{"formula": "aqueous [Y(C6H4O2)(OH)(H2O)5]", "case": "dodecahedral, singlet, ligand bound by 2 phenolic O; ligand, in any protonation state: catecholate", "xc": "ωB97M-V/SMD//B3LYP-D4 with no outer waters", "lowest Wiberg bond order from Y to the ligand's phenolic O": 0.47, "highest Wiberg bond order from Y to the ligand's phenolic O": 0.50, "Wiberg index W_Y–OH": 0.54, "minimum yttrium–water Wiberg bond index": 0.19, "largest Y–water Wiberg bond order": 0.27}
{"formula": "YAG (yttrium aluminium garnet)", "sg": "Ia-3d, cubic", "case": "Se replacing O", "xc": "hybrid DFT (HSE06)", "remark": "an unsure finite-size correction; the carriers may be the host's own; a charge may not be stable; the host's gap may be too narrow", "charge-state transition level (+6/+4) referenced to the VBM [eV]": 0.49, "charge-state transition level (+6/+4) under the CBM [eV]": 5.79}
{"formula": "2H-aluminium nitride", "case": "complex formed by S replacing N and Hf replacing Al, charge +1, spin 1/2, about Cs symmetry, nucleus: Al with 4 N at 1.86 to 1.96 Å, 2.83 Å from the atom with the most spin", "xc": "PBEsol on HSE06 geometries", "²⁷Al C_Q [MHz]": -5.35, "N↑ − N↓ in the atom's Voronoi cell [electrons]": 0.021}
{"formula": "amorphous In-Ga oxide (In:Ga = 1:1)", "case": "O atom (bonded to 2 In and 1 Ga; 2.86 Å from the defect) at an O vacancy holding one H (charge +1; as H on metal; the missing O was bonded to 2 In and 2 Ga; nearest metals Ga at 2.1 Å, In at 2.2 Å, Ga at 2.4 Å, In at 2.9 Å and In at 3.4 Å)", "xc": "LAK on r²SCAN geometries", "remark": "such values missed their lab check; a learned potential made the glass; the structure isn't a minimum in HSE06; the sign means little, as η is near 1", "¹⁷O quadrupole coupling constant (C_Q) [MHz]": 5.06}
{"formula": "MoP on Mo/N-terminated β-Mo2N(001)", "xc": "RPBE//rev-vdW-DF2", "remark": "the same calculation in rev-vdW-DF2 missed its lab check", "formation energy E_f with respect to solid molybdenum and gaseous PH3 and H2 [eV]": 0.00}
{"formula": "dissociation of adsorbed CHC into adsorbed C2 and H on F-precovered Ru(0001) (11.8 F atoms per nm²)", "case": "lateral cell area: 1.02 nm²", "xc": "rev-vdW-DF2", "remark": "this method missed its lab check on clean surfaces' barriers; the layer rearranges into a higher form than its reference, and a lower one may exist", "reverse activation energy relative to the separately adsorbed products [eV]": 0.60}
{"formula": "amorphous In-Ga-Zn-O (In:Ga:Zn = 4:1:1)", "case": "O atom (neighbours Ga at 1.83 Å (which has 4 O), Zn at 1.95 Å (4 O), In at 2.08 Å (6 O); 1.52 Å from the defect) at an O vacancy (charge +2; the missing O was bonded to 2 In and 1 Ga; nearest metals Ga at 2.2 Å, In at 2.3 Å, In at 2.4 Å, Zn at 3.0 Å and In at 3.0 Å)", "xc": "r²SCAN ΔSCF", "remark": "not checked against measurements; a learned potential made the glass; includes a lasting rearrangement of the glass; without the cell's charged background, about 0.2 eV higher per unit of positive charge", "oxygen 1s core-level binding energy minus its mean value in the film without defects [eV]": 0.48}
{"formula": "α-cristobalite SiO2(101) slab bearing 4.9 single silanols (≡Si-OH) per square nanometer of surface", "case": "band of the Si-O stretch of OH bonded to Si (mixed with the motion of the slab's own bonds; the higher in wavenumber of 2 such; 3 modes per cell) at the reacting site before the step O-Hf(C5H5)2Cl* + H2O → O-Hf(C5H5)2(OH)* + HCl (earlier: HfCp2Cl2 binds at O-H and loses Cl as HCl), A_cell = 1.6 nm²", "xc": "DFT-PBEsol", "remark": "such values missed their lab check in r2SCAN+rVV10", "intensity-weighted average harmonic wavenumber [cm-1]": 936}
{"formula": "amorphous In-Ga-Zn-O (In:Ga:Zn = 2:3:1)", "case": "Ga atom (bonded to 4 O at 1.83 to 1.88 Å) (the lower in coupling of 2 such), defect-free, melt-quenched sample 8", "xc": "DFT (r2SCAN)", "remark": "such values missed their lab check; a learned potential made the glass", "⁷¹Ga C_Q [MHz]": -7.4, "asymmetry parameter of the nuclear quadrupole interaction": 0.86}
{"formula": "hydroxylated monoclinic HfO2(001), with 7.6 bridging OH per nm²", "case": "recoil ejection of Hf from the surface, kick along the outward normal to the Hf atom, which has 6 Hf-O bonds to the surface and lies 1.70 Å below the highest atom, 1.06 nm² cell at 0 K, one trajectory after a recoil of 12.63 eV, the departing fragment being the kicked atoms with any ligands that hung on them, less any that have broken away", "xc": "r²SCAN molecular dynamics", "remark": "may be off, as the trajectory didn't conserve energy well", "restoring (binding) force on the ejecting fragment at 199.25 fs [eV/Å]": 1.50, "restoring (binding) force on the ejecting fragment at 249.91 fs [eV/Å]": 3.56, "restoring (binding) force on the ejecting fragment at 318.91 fs [eV/Å]": -3.45, "restoring (binding) force on the ejecting fragment at 383.41 fs [eV/Å]": -0.76, "restoring (binding) force on the ejecting fragment at 449.41 fs [eV/Å]": 1.54, "restoring (binding) force on the ejecting fragment at 528.91 fs [eV/Å]": -0.76}
{"formula": "amorphous Ga-Zn-O with Ga:Zn = 1:5", "case": "O atom (bonded to 4 Zn at 1.88 to 2.05 Å), defect-free, melt-quenched sample 5", "xc": "DFT (r2SCAN)", "remark": "such values missed their lab check; a learned potential made the glass", "¹⁷O quadrupole coupling constant (C_Q) [MHz]": 2.73, "asymmetry parameter of the nuclear quadrupole interaction": 0.34}
{"formula": "amorphous Ga-Zn-O with Ga:Zn = 1:1", "case": "Ga atom (bonded to 4 O; 2.98 Å from the defect) at interstitial H (charge -1; as H on metal; nearest metals Zn at 1.6 Å, Ga at 1.8 Å, Zn at 2.4 Å, Ga at 3.0 Å and Zn at 3.1 Å)", "xc": "DFT (r2SCAN)", "remark": "not checked against measurements; a learned potential made the glass; usually not the lowest form at this charge; without the cell's charged background, about 0.2 eV higher per unit of positive charge; with the core hole its sign may differ", "Ga 1s binding energy shift without final-state effects, relative to the Ga average in the defect-free film [eV]": -0.60, "initial-state Ga 1s core-level binding energy shift relative to the same atom in the defect-free structure [eV]": -0.19}
{"formula": "In-Gd co-doped h-BN-like AlN (8.33% In, 8.33% Gd of cation sites), constrained to be planar", "case": "fully relaxed, single Al40In4Gd4N48 SQS", "xc": "DFT (LDA)", "remark": "not checked against measurements", "E − E_wz [meV per formula unit]": 240.6}
{"formula": "C2H5 on Rh(111) with 9.9 preadsorbed F atoms per nm²", "case": "lateral cell area: 1.01 nm²", "xc": "rev-vdW-DF2", "adsorbate net charge from Bader charge analysis [e]": 0.30, "change in work function due to adsorption [eV]": -0.67, "highest unscaled harmonic adsorbate frequency ω_max [cm-1]": 3087}
{"formula": "single H atom inserted into amorphous Ta50Si20N30", "case": "in one cell, at the highest saddle of the easiest endless path, with nearby atoms Si 1.74, Ta 1.89, Si 2.03 Å away", "xc": "DFT (r2SCAN)", "remark": "a learned potential made the glass", "Bader charge on H [e]": -0.59, "approximate partial molar volume of hydrogen (per atom) [Å³]": 1.6, "greatest distance moved by a host atom (one of the silicon atoms) [Å]": 0.17}
{"formula": "HCOOH* dissociation to COOH* and H* on the Mo(321) surface at a Cp precoverage of 2.4 nm⁻²", "case": "lateral cell area: 1.67 nm²", "xc": "rev-vdW-DF2", "remark": "not checked against measurements; the layer has a lower arrangement that the search missed", "reaction energy at infinite separation of the adsorbed species [eV]": -0.33}
{"formula": "H-terminated Ge(001)-(2×1)", "case": "reaction SnCl4(g) + H* → SnCl3* + HCl(g) (exchange with a surface group; the two bonds swap partners) at a surface Sn atom next to Ge, lateral cell area of 2.56 nm²", "xc": "transition-state theory on RPBE//r²SCAN+rVV10", "remark": "not checked against measurements", "log₁₀ of the rate of crossing the barrier from the gas, per free site, in s⁻¹, at p = 1 Torr and T = 300 °C": -10.7, "log₁₀ of the rate of crossing the barrier from the gas, per free site, in s⁻¹, at p = 1 Torr and T = 400 °C": -8.8, "log₁₀ of the rate of crossing the barrier from the gas, per free site, in s⁻¹, at p = 1 Torr and T = 500 °C": -7.3}
{"formula": "zinc at the coincidence-lattice interface of copper (111) with the aluminum-terminated (0001) face of α-phase Al2O3", "case": "lowest-energy site, one solute atom per 0.72 nm², 13:4 surface unit cell match, twist angle 13.9°, Al2O3 strain -4.2% and -4.2%", "xc": "DFT (r2SCAN)", "remark": "an idealized interface, with no sites tried inside the Al2O3", "d_min(Zn-O) at the Zn solute [Å]": 2.00, "d_min(Zn-Cu) at the Zn solute [Å]": 2.28, "d_min(Zn-Al) at the Zn solute [Å]": 2.71, "atoms-in-molecules (AIM) charge of the Zn solute atom [e]": 0.76, "volume of the Voronoi polyhedron around the Zn solute [Å³]": 11.9}
{"formula": "monoclinic-phase HfO2(010) between two Mo(110) electrodes", "case": "Mo atom (bonded to 1 O at 2.23 Å and 10 Mo at 2.65 to 3.26 Å; 3.1 Å from the defect's centre; in the electrode's outer plane) at H on O's site (1.8 Å into the monoclinic HfO2(010) from the electrode's outer plane) in a stack", "xc": "DFT (r2SCAN)", "remark": "one small model of the interface; atoms move off their sites", "Bader charge on Mo in the ground state [e]": 0.04}
{"formula": "gas-phase dissociative ionization e⁻ + LaH(OiPr)2 → LaH(OiPr)⁺ + OiPr + 2 e⁻", "xc": "ωB97M-V//ωB97X-D3(BJ)", "remark": "not checked against measurements", "0 K thermochemical limit for the reaction [eV]": 9.91}
{"formula": "beta-gallium sesquioxide", "sg": "C2/m, monoclinic", "case": "complex formed by Li at an interstitial site and N replacing O, charge 0, on the O site with 4 Ga at 1.87 to 2.07 Å, atom: N with 4 Ga at 1.86 to 1.98 Å, part of the defect", "xc": "HSE06 ΔSCF on r²SCAN geometries", "remark": "such values missed their lab check", "N 1s binding energy minus that of nitrogen substituting for oxygen in charge state -1 [eV]": 0.57}
{"formula": "[Hf(C3H2O4)(OH)(H2O)5]⁺(aq)", "case": "square antiprismatic, singlet, ligand bound by 2 carboxyl O; ligand, in any protonation state: malonate", "xc": "B3LYP-D4/C-PCM with no outer waters", "O–H bond length for the most positively charged H [Å]": 0.972, "zero-point vibrational energy [kJ/mol]": 501.5, "CN_Hf": 8}
{"formula": "Co", "sg": "P63/mmc", "case": "free-standing 1.7 nm thick (10-10) film, 16 atomic layers, both faces Co-terminated and cut 0.71 Å above the next layer", "xc": "r²SCAN on rescaled PBEsol geometries", "remark": "this method missed its lab check on elements' work functions", "Φ [eV]": 4.73}
{"formula": "zincite (zinc monoxide)", "case": "complex formed by Li replacing Zn and Al replacing Zn, most favourable atomic arrangement for each defect charge", "xc": "hybrid DFT (HSE06)", "remark": "not checked against measurements", "relaxation volume of the defect with charge 0 [Å³]": -6.8, "strain derivative of the formation energy in charge state 0 under tensile biaxial strain in the (001) plane [meV/%]": 70, "minimum ∂E_form/∂ε over orientations, uniaxial tension along [100] with lateral relaxation, charge state 0 [meV/%]": 18, "strain sensitivity of the defect formation energy under [100] uniaxial tensile stress, signed maximum over orientations (q = 0) [meV/%]": 20}